Simulation summary

compound  space group  case  functional  remark  result
tetragonal FePd(001) contact on rock-salt MgO(100)  -  -  r2SCAN+rVV10 with HSE06 band edges  this method failed a lab check: a barrier's change between two metals on one substrate  electron barrier 3.72 eV; hole barrier 2.97 eV
fcc Cu(110) contact on cubic SrO(100), lattice match 2  -  -  r2SCAN+rVV10 with HSE06 band edges  this method failed a lab check: a barrier's change between two metals on one substrate  electron barrier 1.45 eV; hole barrier 3.32 eV
Al2 Hf6 O1  Fm-3m, cubic  (110) surface plane  r²SCAN  -  work function 3.45 eV
P42/mnm TaO2(100) on Pnma SnS(100)  -  -  r2SCAN+rVV10  -  shortest distance across 2.80 Å; interface dipole 0.201 eV
YHf6Ru4Al  P4/mmm  -  r²SCAN  -  bulk modulus 132 GPa
Os/AlP(001) stack  -  -  r2SCAN with HSE06 band edges  this method failed a lab check: a barrier's change between two contacts on one III–V crystal; this method failed a lab check: a barrier's change between two nitrides or other such compounds on Si or Ge  electron barrier 0.590 eV; hole barrier 1.67 eV
O12 Te3 W1  R-3c, rhombohedral  -  r2SCAN+rVV10  -  formation energy -1.33 eV/atom
rutile IrO2(110) on an α2-Ti3Al(10-10) substrate, lattice match 2  -  -  r2SCAN+rVV10  -  work of separation 6.10 J/m²; shortest distance across 1.79 Å; contact potential 1.83 eV
Be1 Ga4 Ge1 P8 Sn1 Zn1  Pmn2_1, orthorhombic  -  r²SCAN  -  formation energy -0.39 eV/atom
Br1 La3 S4  Pnma, orthorhombic  -  r2SCAN+rVV10  -  volume 25.8 Å³/atom
Pd3Ta–a-Al2O3 interface  -  -  r²SCAN  a learned potential made the glass  work function of the parted electrode 4.47 eV; unrelaxed work of separation 1.33 J/m²
Ru3Pt on amorphous HfSiO4  -  -  r2SCAN with HSE06 band edges  a learned potential made the glass; doubtful  hole barrier 3.96 eV
ordered CaHf0.5Zr0.5O3  P4_2/n, tetragonal  -  r²SCAN  -  strain at the best match to Ge(001) that keeps its symmetry 0.3 %; smallest cell that fits Ge(001) within 2% 64 Å²; strain at the best simple match to Ge(001) that keeps its symmetry 0.3 %; strain at the best simple match to Ge(001) 0.3 %
Fm-3m Pt(100) on I4/mmm Ba2SnO4(001)  -  -  r2SCAN+rVV10 with HSE06 band edges  this method failed a lab check: a barrier's change between two metals on one substrate  electron barrier 1.69 eV; hole barrier 2.73 eV
Pnma NiGe(001) on Fm-3m CaS(100)  -  -  r2SCAN+rVV10  this method failed a lab check: work of separation  work of separation 0.679 J/m²
hexagonal PtSn(10-10) on a cubic ZnS(100) substrate  -  -  r2SCAN+rVV10  this method failed a lab check: work of separation  work of separation 1.13 J/m²
Rb2K2Ge8Si  I4mm  -  r2SCANh  -  net magnetic moment 0.00 μB/atom
cubic NaCl(100) on an orthorhombic SrZnO2(001) substrate, lattice match 2  -  -  r2SCAN+rVV10 with HSE06 band edges  -  valence offset (film less substrate) -1.86 eV; conduction offset (film less substrate) 0.968 eV
cubic BaF2(110) on an orthorhombic GaO2H(100) substrate  -  -  r2SCAN+rVV10 with HSE06 band edges  -  valence offset (film less substrate) -0.0776 eV; conduction offset (film less substrate) 3.23 eV
ZrNBr/GaSe heterobilayer  -  -  r2SCAN+rVV10 with HSE06 band edges  -  electron barrier from the lower sheet into the upper -1.06 eV
trigonal MgCl2(0001) on a tetragonal ZrO2(101) substrate  -  -  r2SCAN+rVV10  -  work of separation 0.343 J/m²; shortest distance across 3.19 Å; interface dipole -0.641 eV
SiGe (75% Ge)/SiGe (21.875% Ge), pseudomorphic on Si0.875Ge0.125(001)  -  -  HSE06 with spin–orbit coupling  -  electron barrier from the first layer into the second -0.207 eV; hole barrier from the first layer into the second 0.555 eV; calculated first layer's gap 0.668 eV; calculated second layer's gap 1.02 eV
cubic KBr(100) on an orthorhombic GeAsSe(001) substrate  -  -  r2SCAN+rVV10  -  work of separation 0.202 J/m²; shortest distance across 3.47 Å; interface dipole -0.294 eV
tetragonal PrOBr(001) on a tetragonal BiOBr(001) substrate  -  -  r2SCAN+rVV10 with HSE06 band edges  4f levels left out  valence offset (film less substrate) 0.474 eV; conduction offset (film less substrate) 3.06 eV
hexagonal WC(10-10) on a rock-salt LiH(100) substrate  -  -  r2SCAN+rVV10  this method failed a lab check: work of separation  work of separation 0.621 J/m²
PbTiO3/CaSn0.5Ge0.5O3, pseudomorphic on CaTiO3(001)  -  -  a dielectric-dependent hybrid with spin–orbit coupling  this method failed a lab check: barrier for electrons  electron barrier from the first layer into the second 0.754 eV
In0.8125Ga0.1875As0.5625P0.4375/InAlAs (31.25% In), pseudomorphic on InP(001)  -  -  HSE06 with spin–orbit coupling  -  electron barrier from the first layer into the second 0.692 eV; hole barrier from the first layer into the second 0.137 eV; calculated first layer's gap 0.880 eV; calculated second layer's gap 1.71 eV
rock-salt KF(100) on a rhombohedral SrCN2(01-12) substrate  -  -  r2SCAN+rVV10 with HSE06 band edges  -  valence offset (film less substrate) -3.96 eV; conduction offset (film less substrate) 0.0287 eV
trigonal MgCl2(0001) on an orthorhombic Sc2S3(001) substrate  -  -  r2SCAN+rVV10 with HSE06 band edges  -  valence offset (film less substrate) -3.47 eV; conduction offset (film less substrate) 1.60 eV
tetragonal TaO2(100) on a cubic Ge(100) substrate, lattice match 2  -  -  r2SCAN+rVV10  this method failed a lab check: work of separation  work of separation 1.11 J/m²
P42/mnm MgF2(101) on Fdd2 PtF4(110), fit 3  -  -  r2SCAN+rVV10  -  work of separation 0.783 J/m²; shortest distance across 1.95 Å; interface dipole -0.917 eV
hexagonal Ta5N6(10-10) on a β-W(100) substrate  -  -  r2SCAN+rVV10  -  work of separation 5.41 J/m²; shortest distance across 2.20 Å; contact potential -1.16 eV